DFT results

Crystal	Symmetry	Method	Result
In₂O₅As	P1̄, no. 2	DFT-r2SCAN	me* at 18° from [11̄1] 0.35 m_0; effective electron mass at 20° to the a direction 0.59 m_0; me* at 10° from [111] 4.7 m_0
PuLa₂K₃S₆	C2/m, no. 12	r2SCAN+rVV10	effective electron mass along a* 17 m_0; b-axis electron effective mass 38 m_0
Bi₃Te₂Cl₁₀	P1̄, no. 2	r2SCAN+rVV10	electron effective mass perpendicular to the ac plane 11 m_0
Rb2CaHf3O8	R3m	DFT-r2SCAN	electron mass m* in the basal (ab) plane 0.54 m_0; electron effective mass along the c axis 0.68 m_0
ZnSrBaP₂	Cmc2₁, no. 36	r2SCAN+rVV10	effective mass of electrons along the crystallographic a axis 0.17 m_0; electron effective mass along the c axis 0.71 m_0; b-axis electron effective mass 1.1 m_0
chalcopyrite SnZnN₂	I4̄2d, no. 122	DFT-r2SCAN	electron mass m* in the basal (ab) plane 0.064 m_0; electron effective mass along the c axis 0.067 m_0
La₃CBr₅	C2/c, no. 15	r2SCAN+rVV10	b-axis electron effective mass 1.2 m_0; me* at 7° from [101] 1.3 m_0; me* at 6° from [101̄] 2.3 m_0
GaCa₅Cl₅	C2/m, no. 12	r2SCAN+rVV10	electron effective mass in a direction tilted 8 degrees from the c axis 0.34 m_0; effective electron mass at 8° to the a* axis 0.48 m_0; b-axis electron effective mass 1.5 m_0
Cm₂Br₃	C2/m, no. 12	r2SCAN+rVV10	b-axis electron effective mass 2.9 m_0; electron effective mass in a direction tilted 6 degrees from the c axis 6.9 m_0; effective electron mass at 6° to the a* axis 13 m_0
Ba₅Si₂N₆	P2₁2₁2₁, no. 19	DFT-r2SCAN	effective mass of electrons along the crystallographic a axis 0.95 m_0; electron effective mass along the c axis 0.98 m_0; b-axis electron effective mass 1.1 m_0
LaCsSe₄	P4/nbm, no. 125	r2SCAN+rVV10	electron mass m* in the basal (ab) plane 0.38 m_0; electron effective mass along the c axis 2.6 m_0
MoLaO₄	I4₁/a, no. 88	r2SCAN+U	electron mass m* in the basal (ab) plane 3.1 m_0; electron effective mass along the c axis 3.8 m_0